We ran RPBE on rescaled rev-vdW-DF2 geometries on subsurface O interstitial at the Sc-terminated ScSi(010) surface (c < a < b setting, O coverage 1.7 nm⁻², lowest-energy site at depth ≤ 2.15 Å) (remark: the same calculation in rev-vdW-DF2 missed its lab check on pure metals; run without spin, though it may be magnetic) and found that its absorption energy (O taken from gaseous H2O minus H2, negative if exothermic) is -0.02 eV and its energy relative to O on the surface is 1.20 eV.
When interstitial C in 2H-MoSe2 (space group P63/mmc) is calculated with r2SCAN+rVV10 (remark: the spin is unsure; a lower state may be missing), the unpaired electrons (charge +1) is 1 and the local moment on the C atom (charge +1, in its PAW sphere) is 0.02 μB.